Calculated properties

crystal  symmetry  case  method  result
RbKCaSnO4  P2/m  -3% biaxial strain in the (001) plane  DFT (r2SCAN)  lowest optical-branch frequency at the BZ center (negative for an imaginary mode) 83.92 cm^-1; average electronic part of the relative permittivity 3.395; long-wavelength refractive index n∞ averaged over polarisation directions 1.842
K2CdSiTe4  I-42m  +1.2% shear strain between [110] and [001]  DFT (r2SCAN)  lowest optical-branch frequency at the BZ center (negative for an imaginary mode) 45.32 cm^-1; average electronic part of the relative permittivity 6.025; long-wavelength refractive index n∞ averaged over polarisation directions 2.455
intermetallic ScPt2  I4/mmm  -  DFT (PBEsol)  lowest optical-branch frequency at the BZ center (negative for an imaginary mode) 59.76 cm^-1
SrGa2O4  C2  -  DFT (r2SCAN)  lowest optical-branch frequency at the BZ center (negative for an imaginary mode) 59.72 cm^-1; average electronic part of the relative permittivity 3.171; long-wavelength refractive index n∞ averaged over polarisation directions 1.781
MgCdO2  I-42d  at 12 GPa  DFT (r2SCAN)  lowest optical-branch frequency at the BZ center (negative for an imaginary mode) 112.6 cm^-1; average electronic part of the relative permittivity 4.020; long-wavelength refractive index n∞ averaged over polarisation directions 2.005; optical birefringence (extraordinary minus ordinary) 0.016
cadmium mercury oxide (CdHg3O4)  Pm  +1% biaxial strain in the (010) plane  PET-MAD-S 1.6+D3(BJ) (machine-learned potential)  lowest optical-branch frequency at the BZ center (negative for an imaginary mode) 45.03 cm^-1
In8PAs7  R3m  -  DFT (PBEsol)  lowest optical-branch frequency at the BZ center (negative for an imaginary mode) 22.18 cm^-1; Tr(κL)/3 at room temperature 17.94 W/(m·K); in-plane (⊥ c) lattice thermal conductivity at room temperature 18.23 W/(m·K); lattice thermal conductivity in the c direction at room temperature 17.37 W/(m·K); κl,avg (300 K, no isotope scattering) 17.97 W/(m·K)
AuGaSe2  P1  on the lattice of AuGaTe2  rVV10  lowest optical-branch frequency at the BZ center (negative for an imaginary mode) 45.73 cm^-1
In2Al3AsP4  R3m  -  DFT (PBEsol)  lowest optical-branch frequency at the BZ center (negative for an imaginary mode) 41.80 cm^-1
LaTeF  P-6m2  -  PET-MAD-S 1.6 (machine-learned potential)  lowest optical-branch frequency at the BZ center (negative for an imaginary mode) 112.0 cm^-1; Tr(κL)/3 at room temperature 6.195 W/(m·K); in-plane (⊥ c) lattice thermal conductivity at room temperature 5.993 W/(m·K); lattice thermal conductivity in the c direction at room temperature 6.599 W/(m·K); κl,avg (300 K, no isotope scattering) 6.368 W/(m·K)
Cd2GeSiAs4  I-4  at 3 GPa  SG4  lowest optical-branch frequency at the BZ center (negative for an imaginary mode) 27.55 cm^-1
strontium tantalum niobium fluoride (Sr2TaNbF14)  Pm  +1.5% biaxial strain in the (001) plane, other dimensions held  DFT (r2SCAN)  lowest optical-branch frequency at the BZ center (negative for an imaginary mode) 52.16 cm^-1; average electronic part of the relative permittivity 2.397; long-wavelength refractive index n∞ averaged over polarisation directions 1.548
intermetallic AgCu  P6_3/mmc  -  hybrid DFT (HSE06)  lowest optical-branch frequency at the BZ center (negative for an imaginary mode) 81.44 cm^-1
YVN2  P63/mmc  on the lattice of YNbN2  hybrid DFT (HSE06)  lowest optical-branch frequency at the BZ center (negative for an imaginary mode) 81.16 cm^-1
CsAcSeTe  R3m  -  hybrid DFT (HSE06)  lowest optical-branch frequency at the BZ center (negative for an imaginary mode) 45.89 cm^-1
intermetallic Pt3Rh  Pm-3m  at 6 GPa  hybrid DFT (HSE06)  lowest optical-branch frequency at the BZ center (negative for an imaginary mode) 140.2 cm^-1
VPt3  Pm-3m  +1% uniaxial strain along [111]  PET-OMat-S (machine-learned potential)  lowest optical-branch frequency at the BZ center (negative for an imaginary mode) 99.72 cm^-1
intermetallic MnIn  P4/mmm  -  DFT (PBEsol)  lowest optical-branch frequency at the BZ center (negative for an imaginary mode) 164.9 cm^-1
VBiO5  C2/c  -  DFT (r2SCAN)  lowest optical-branch frequency at the BZ center (negative for an imaginary mode) 33.81 cm^-1
δ′-Ti2N  -  +2% biaxial strain in the (001) plane, other dimensions held  DFT (r2SCAN)  lowest optical-branch frequency at the BZ center (negative for an imaginary mode) 210.8 cm^-1
intermetallic Ti4Co7Ni  P2/m  at 5 GPa  DFT (r2SCAN)  lowest optical-branch frequency at the BZ center (negative for an imaginary mode) -36.65 cm^-1
Ga2S2Te  Cc  -1.5% uniaxial strain along [100]  PET-MAD-S 1.6 (machine-learned potential)  lowest optical-branch frequency at the BZ center (negative for an imaginary mode) 56.35 cm^-1
Be2SSe  P-4m2  -  DFT (PBEsol)  lowest optical-branch frequency at the BZ center (negative for an imaginary mode) 180.4 cm^-1
intermetallic CaScAu2Ga2  P-3m1  at 2 GPa  hybrid DFT (HSE06)  lowest optical-branch frequency at the BZ center (negative for an imaginary mode) 68.21 cm^-1